r2SCAN+rVV10 predicts that a gain peak (mostly the Si-H stretch of SiH3 bonded to Si) in the infrared difference spectrum (after less before, reacting groups only, field normal to the surface, 20 cm-1 line width) of the step SiH2(g) + H* → SiH3* (at a surface Si atom at a step's edge; with very narrow terraces) on hydrogen-terminated 4H-SiC(0001̄) surface with bilayer-high steps (simulation cell of 2.6 nm²) (remark: the product may have lower forms) has a harmonic wavenumber of 2178 cm-1.
rev-vdW-DF2 predicts that the band of the bend of OH bonded to Si (the higher in wavenumber of 2 such; one mode per cell) at the reacting site before the step O-SiHCl2* + H2O → O-SiHCl(OH)* + HCl (earlier: SiHCl3 binds at O-H and loses Cl as HCl) on amorphous SiO2 with 4.1 OH per nm² (1.5 nm² cell) (remark: such values missed their lab check in r2SCAN+rVV10; one small patch, and a learned potential made the glass) has a harmonic wavenumber of 1141 cm-1.
HSE06 at r2SCAN's lattice predicts that a vacancy of O next to interstitial H in α-Al2O3 (R-3c) (charge -1, C1 symmetry, local vibrational mode: the 2nd highest of 3, a bend or wag of H across its bonds to Al and Al) has a harmonic wavenumber of 1234 cm-1.
ωB97X-D3(BJ) predicts that gaseous IrO3⁻ (triplet, anion of: iridium trioxide) has a harmonic wavenumber (mode 1 of 6 in ascending order) of 243 cm-1, a harmonic wavenumber (mode 2 of 6 in ascending order) of 288 cm-1, a harmonic wavenumber (mode 3 of 6 in ascending order) of 290 cm-1, a harmonic wavenumber (mode 4 of 6 in ascending order) of 906 cm-1, a harmonic wavenumber (mode 5 of 6 in ascending order) of 907 cm-1 and a harmonic wavenumber (mode 6 of 6 in ascending order) of 971 cm-1.
r2SCAN+rVV10 predicts that the band of the antisymmetric N-H stretch of hydrogen-bonded NH2 bonded to Si (one mode per cell) at the reacting site after the step Mo(CO)6 → Mo(CO)5* + CO on β-Si3N4(0001) with 6.0 NH2 and 6.0 NH per nm² (1.5 nm² cell) (remark: such values missed their lab check in r2SCAN+rVV10; the product may have lower forms) has a harmonic wavenumber of 3611 cm-1 and a harmonic wavenumber with D in place of H of 2659 cm-1.
PBEsol predicts that the band of the rock of NH2 bonded to Si (4 modes per cell) at the reacting site before the step N-H* + MoO2Cl2 → N-MoO2Cl* + HCl on Si(100)-(2×1) with coadsorbed NH₂ and H (one pair per dimer, all NH₂ along one edge of the dimer row) (simulation cell of 1.2 nm²) has a harmonic wavenumber (intensity-weighted mean) of 834 cm-1.
PBEsol at r2SCAN's lattice predicts that C on As's site next to interstitial H in zinc-blende GaAs (F-43m) (charge 0, C3v symmetry, local vibrational mode: the 3rd highest of 4, 2-fold degenerate) has a harmonic wavenumber (64-site cell, one k-point) of 550 cm-1.
r2SCAN+rVV10 predicts that a loss peak (mostly the Ge-H stretch of GeH bonded to three Ge) in the infrared difference spectrum (after less before, reacting groups only, field normal to the surface, 20 cm-1 line width) of the step Ge-H* + HfCl4 → Ge-Cl* + HfHCl3 on Ge(100)-(2×1), with one H on each dimer atom (1.3 nm² cell) (remark: the product may have lower forms) has a harmonic wavenumber of 2057 cm-1.
rev-vdW-DF2 predicts that the band of the symmetric Mo-O stretch of O bonded to Mo (one mode per cell) at the reacting site after the step C-H* + MoO2Cl2 → C-MoO2Cl* + HCl on diamond(111), with one H on each top C atom (0.9 nm² cell) (remark: the product may have lower forms) has a harmonic wavenumber of 984 cm-1.
rev-vdW-DF2 gives the band of the bend of OH bonded to two Hf (the 4th highest in wavenumber of 4 such; one mode per cell) at the reacting site after the step O-H* + WF6 → O-WF5* + HF on OH-covered monoclinic HfO₂(1̄11) (2.3 terminal OH nm⁻², 2.3 bridging OH nm⁻²) (simulation cell of 1.3 nm²) (remark: such values missed their lab check in r2SCAN+rVV10; the product may have lower forms) a harmonic wavenumber of 612 cm-1.
r2SCAN+rVV10 gives the band of the N-H stretch of weakly hydrogen-bonded NH bonded to three Ga (6 modes per cell) on (101̄0) face of GaN whose topmost Ga atoms each carry one OH and whose topmost N atoms each carry one H (simulation cell of 1.0 nm²) a harmonic wavenumber (intensity-weighted mean) of 3347 cm-1 and a harmonic wavenumber with D in place of H of 2445 cm-1.
ωB97X-D3(BJ) predicts that gaseous Sb(SH) (name: (sulfanyl)antimony) has a harmonic wavenumber (mode 1 of 3 in ascending order) of 378 cm-1, a harmonic wavenumber (mode 2 of 3 in ascending order) of 673 cm-1 and a harmonic wavenumber (mode 3 of 3 in ascending order) of 2743 cm-1.
ωB97X-D3(BJ) predicts that gaseous SeOBr⁻ (triplet, anion of: bromooxoselenium) (remark: a ground state's spin is unsure) has a harmonic wavenumber (mode 1 of 4 in ascending order) of 52 cm-1, a harmonic wavenumber (mode 2 of 4 in ascending order) of 57 cm-1, a harmonic wavenumber (mode 3 of 4 in ascending order) of 104 cm-1 and a harmonic wavenumber (mode 4 of 4 in ascending order) of 926 cm-1.
ωB97X-D3(BJ) predicts that gaseous ClF2 (name: chlorine difluoride) has a harmonic wavenumber (mode 1 of 3 in ascending order) of 263 cm-1, a harmonic wavenumber (mode 2 of 3 in ascending order) of 584 cm-1 and a harmonic wavenumber (mode 3 of 3 in ascending order) of 593 cm-1.
ωB97X-D3(BJ) predicts that gaseous NHF⁻ (triplet, in loosely held pieces, anion of: fluorohydridonitrogen) has a harmonic wavenumber (mode 1 of 4 in ascending order) of 334 cm-1, a harmonic wavenumber (mode 2 of 4 in ascending order) of 774 cm-1, a harmonic wavenumber (mode 3 of 4 in ascending order) of 775 cm-1 and a harmonic wavenumber (mode 4 of 4 in ascending order) of 2372 cm-1.
ωB97X-D3(BJ) predicts that gaseous CHFBr⁻ (singlet, anion of: bromofluoromethyl radical) has a harmonic wavenumber (mode 1 of 6 in ascending order) of 203 cm-1, a harmonic wavenumber (mode 2 of 6 in ascending order) of 420 cm-1, a harmonic wavenumber (mode 3 of 6 in ascending order) of 886 cm-1, a harmonic wavenumber (mode 4 of 6 in ascending order) of 1033 cm-1, a harmonic wavenumber (mode 5 of 6 in ascending order) of 1339 cm-1 and a harmonic wavenumber (mode 6 of 6 in ascending order) of 2874 cm-1.